First-principles data

When monoclinic ScCu$_2$AlO$_4$ [C2/m] is calculated with SevenNet-l3i5 (machine-learned potential), the cell volume per atom is 12 Å³/atom.
We ran GGA-PBE on rhombohedral IrCoNi$_2$Si$_8$ [R3m] (at 6 GPa) and found that its cell volume per atom is 13 Å³/atom.
When hexagonal Ti$_2$MoAlC$_2$ [P6$_3$mc] (at 7.5 GPa) is calculated with RPBE, the density of states within about 0.4 eV of the Fermi energy is 0.352 states/eV per atom.
We ran GGA-PBEsol on a sheet of ScAsSe$_2$Te (remark: doubtful) and found that its valence band maximum below the vacuum level is 6.3 eV.
When PbZrO2Br2 [P4mm] is calculated with HSE06@PBE, the calculated bandgap energy is 3.1 eV.
We ran GGA-PBEsol on cubic perovskite AgMgF$_3$ (fixed NaMgF$_3$ cell) and found that its compression modulus is 91 GPa.
We ran GGA-PBE on rhombohedral MgZnSn$_2$O$_6$ [R3] and found that its formation energy is -1.8 eV/atom.
We ran r²SCAN on orthorhombic SnSi$_{11}$ [C222] and found that its a-axis length is 2.717 Å, its lattice constant b is 6.855 Å, its c is 21.01 Å, its density ρ is 3.630 g/cc, its mean nearest-neighbor separation is 2.494 Å and its minimum distance from Sn to its nearest neighbors is 2.717 Å.
We ran GGA-PBE on tetragonal Pt$_2$CuIn [P4/mmm] (-1% [100] uniaxial strain) and found that its density of states within about 0.2 eV of the Fermi energy is 0.275 states/eV per atom, its energy difference ΔE with respect to the unstrained lattice is 0.502 meV atom⁻¹ and its σ (uniaxial, tension positive) is -1.122 GPa.
When monoclinic ordered In$_{0.5}$Al$_{0.5}$Sb [Cm] (ε$_{biax}$ = +1% in the (100) plane) is calculated with LDA (VWN), the density of states within about 0.2 eV of the Fermi energy is 0.450 states/eV per atom.
When tetragonal BaSrZr$_2$O$_6$ [P4/mmm] (+1.6% [001] uniaxial strain) is calculated with GGA-PBEsol, the cell volume per atom is 14 Å³/atom.
We ran PET-OMAD-S (machine-learned potential) on orthorhombic GaInPSb [Pmm2] (ε$_{biax}$ = +2% in the (001) plane) and found that its cell volume per atom is 27 Å³/atom.
We ran GGA-PBEsol on cubic Ba$_2$TaTiO$_6$ [Fm$\bar{3}$m] and found that its compression modulus is 180 GPa.
When hexagonal ScIrAs [P$\bar{6}$2m] is calculated with DFT-LDA, the cell volume per atom is 16 Å³/atom.
We ran DFT-LDA on monoclinic ordered Zr$_{0.5}$Ti$_{0.5}$O$_2$ [P2$_1$] and found that its a-axis length is 4.906 Å, its lattice constant b is 5.030 Å, its c is 5.064 Å, its density ρ is 5.466 g/cc, its mean nearest-neighbor separation is 1.977 Å and its conventional unit cell angle β is 99.12 deg. Experiment gives Zr0.5Ti0.5O2 (orthorhombic, Pbcn) a density of 5.15 g/cm³ (theoretical density from unit cell).
We ran PET-OMat-S (machine-learned potential) on monoclinic Pt$_3$Hg$_3$Sn$_2$ [Pm] (remark: without LO-TO splitting) and found that its ω$_{max}$(Γ) is 161 cm^-1.